| formula | space group | case | theory | result |
|---|---|---|---|---|
| cubic K2IrBr6 | - | (111) surface, slab thickness = 11.7 Å | DFT (PBEsol) | density of states N(E) averaged over approximately EF ± 0.2 eV 0.881 states/eV per atom |
| CoCr2Te4 | C2/m | (001) surface, slab thickness = 11.6 Å | r2SCAN+rVV10 | net magnetic moment μ 1.07 μB/atom |